According to r2SCAN meta-GGA, glassy Si-Y-Sr-Al-O (cation ratio Si:Y:Sr:Al = 79:8:7:6) (remark: a learned potential made the glass) has a formation energy of -3.007 eV atom⁻¹.
At the r2SCAN meta-GGA level, glassy La24.5Si15.6O43.7N16.2 (remark: a learned potential made the glass) shows a formation energy of -2.856 eV atom⁻¹.
At the r2SCAN meta-GGA level, glassy Sr-Si-Y-O (cation ratio Sr:Si:Y = 49:41:10) (remark: a learned potential made the glass) shows a formation energy of -3.246 eV atom⁻¹.
At the r2SCAN+D3 level, glassy Se-Ge-Ga-Si (27 at.% Ge, 15 at.% Ga and 7 at.% Si, balance Se) (remark: a learned potential made the glass) shows a formation energy of -0.281 eV atom⁻¹.
According to r2SCAN meta-GGA, glassy Si-La-O (cation ratio Si:La = 87:13) (remark: a learned potential made the glass) has a formation energy of -3.018 eV atom⁻¹.
According to r2SCAN meta-GGA, amorphous Si63Mg24La13 oxynitride with 38% N (remark: a learned potential made the glass) has a formation energy of -2.276 eV atom⁻¹.
At the r2SCAN+rVV10 level, glassy Se-Sb (27 at.% Sb, balance Se) (remark: a learned potential made the glass) shows a formation energy of -0.082 eV atom⁻¹.
According to r2SCAN+D3, glassy Te-As-Ge-Si (35 at.% As, 15 at.% Ge and 7 at.% Si, balance Te) (remark: a learned potential made the glass) has a formation energy of 0.077 eV atom⁻¹.
At the r2SCAN meta-GGA level, glassy Si18.9Al16.6Ta3.1O42.9N18.4 (remark: a learned potential made the glass) shows a formation energy of -2.361 eV atom⁻¹.
According to r2SCAN+D3, glassy Se-Sb-Ge (17 at.% Sb and 16 at.% Ge, balance Se) (remark: a learned potential made the glass) has a formation energy of -0.172 eV atom⁻¹.
At the r2SCAN+D3 level, glassy Te-Si-Sb (14 at.% Si and 7 at.% Sb, balance Te) (remark: a learned potential made the glass) shows a formation energy of 0.048 eV atom⁻¹.
According to r2SCAN meta-GGA, glassy Si-Ta-O (cation ratio Si:Ta = 94:6) (remark: a learned potential made the glass) has a formation energy of -2.911 eV atom⁻¹.
According to r2SCAN meta-GGA, glassy Si27.5Y11.8O36.4N24.3 (remark: a learned potential made the glass) has a formation energy of -2.374 eV atom⁻¹.
At the r2SCAN meta-GGA level, glassy Si20.9Sc8.5Ta4.3Sr1.8O59.3N5.2 (remark: a learned potential made the glass) shows a formation energy of -2.932 eV atom⁻¹.
According to r2SCAN meta-GGA, glassy Si-Y-O (cation ratio Si:Y = 56:44) (remark: a learned potential made the glass) has a formation energy of -3.301 eV atom⁻¹.
According to r2SCAN meta-GGA, amorphous Si66Al27Ti7 oxide (remark: a learned potential made the glass) has a formation energy of -2.969 eV atom⁻¹.